Computed values

Q: What does PET-OMAD-S (machine-learned potential) give for AgAlGaS3Br (space group Pm) (2/2 superlattice)?
A: The formation enthalpy is -0.77 eV atom⁻¹.

Q: What does r2SCAN give for Sr2Pt4SnGeSi2 (space group P2_1/m) (2/2 superlattice)?
A: The formation enthalpy is -0.92 eV atom⁻¹.

Q: What does SOGGA give for Ta2Nb5V5 (space group P2/m) (1/1 superlattice)?
A: The average volume per atom is 15.7 Å³ per atom.

Q: What does r2SCAN+D3(BJ) give for Sn4S5Se2Te (space group P3m1)?
A: The electronic DOS in a window of about ±0.4 eV centered on the Fermi energy is 0.139 states/eV per atom.